DFT results

At the HSE06 hybrid DFT level, a neutral Te vacancy (site 2 of 4) in CsTe4 (P21/c) (40-atom cell, Cs-rich) (remark: doubtful: it includes the strain energy of another functional's geometry) shows a ΔEf of 0.0 eV.

At the MS-PBEl level, a neutral Ru_{Rh} center in yttrium ruthenium rhodium carbide (YRuRh2C) (P4/mmm, tetragonal) (30-atom supercell, referenced to the pure elements) (remark: doubtful: it includes the strain energy of another functional's geometry) shows a ΔEf of 0.4 eV.

According to r2SCAN+rVV10, a neutral Pd vacancy in YPd4P2 (P42/mnm) (28-atom cell, from the pure elements) (remark: doubtful: it includes the strain energy of another functional's geometry) has a ΔEf of 1.2 eV.

According to DFT (PBEsol), a neutral Cr_{Co} center in Cr-Co-Al compound CrCoAl5 (P4/mmm, tetragonal) (28-atom supercell, referenced to the pure elements) has a ΔEf of 2.2 eV.

At the DFT (PBEsol) level, a neutral Va_{Ti} center in Ti-V-Cr-Mn compound TiVCrMn (F-43m, cubic) (32-atom supercell, referenced to the pure elements) shows a ΔEf of 3.9 eV.

According to r2SCAN meta-GGA, a neutral Vac_{Hf} center in hafnium ruthenium iron carbide (HfRu2FeC) (P4/mmm, tetragonal) (30-atom supercell, referenced to the pure elements) (remark: doubtful) has a ΔEf of 3.7 eV.

According to PET-MAD-S 1.6 (machine-learned potential), a neutral Vac_{Sr} center (14-fold site) in Sr-Ga-Bi compound Sr5Ga5Bi (P-6m2, hexagonal) (33-atom supercell, referenced to the pure elements) has a ΔEf of 0.9 eV.

According to DFT (PBEsol), a neutral Vac_{Ba} center in barium manganese iridium arsenide (BaMnIrAs2) (I-4m2, tetragonal) (25-atom supercell, referenced to the pure elements) (remark: not the ground state) has a ΔEf of 2.5 eV.

At the DFT (PBEsol) level, a neutral Vac_{H} center (2-fold site) in potassium aluminum hydride (K2AlH5) (P4/mmm, tetragonal) (32-atom supercell, referenced to the pure elements) shows a ΔEf of 1.4 eV.

At the MACE-MPA-0 (machine-learned potential) level, a neutral Au_{S} center (3-fold site) in vanadium gold sulfide (V2AuS4) (Imm2, orthorhombic) (35-atom supercell, referenced to the pure elements) shows a ΔEf of 2.2 eV.

At the DFT (PBEsol) level, a neutral Vac_{P} center (4-fold site) in lanthanum nickel aluminum phosphide (La2Ni4AlP3) (P-4m2, tetragonal) (30-atom supercell, referenced to the pure elements) shows a ΔEf of 3.7 eV.

At the PET-MAD-S 1.6 (machine-learned potential) level, a neutral Vac_{Sn} center in Sr-Au-Zn-Sn compound SrAu2ZnSn (I-4m2, tetragonal) (25-atom supercell, referenced to the pure elements) shows a ΔEf of 1.3 eV.

At the r2SCAN meta-GGA level, a neutral Vac_{Au} center in Au-Ag-In compound AuAg2In (P-3m1, trigonal) (36-atom supercell, referenced to the pure elements) shows a ΔEf of 0.9 eV.

At the r2SCAN meta-GGA level, a neutral Vac_{Ni} center (site 2 of 4) in Ti-Ni-Zn compound TiNi9Zn2 (P4/mmm, tetragonal) (48-atom supercell, referenced to the pure elements) shows a ΔEf of 1.5 eV.

At the HSE06 hybrid DFT level, a neutral Vac_{Hf} center in hafnium tantalum carbide (HfTa3C4) (I4/mmm, tetragonal) (32-atom supercell, referenced to the pure elements) (remark: doubtful: it includes the strain energy of another functional's geometry) shows a ΔEf of 5.7 eV.

At the SevenNet-0 (machine-learned potential) level, a neutral Vac_{Ni} center (next to 4 Fe, 4 Ni and 4 Pt) in Fe-Pt-Pd-Ni compound Fe2Pt2PdNi3 (P4mm, tetragonal) (32-atom supercell, referenced to the pure elements) shows a ΔEf of 0.9 eV.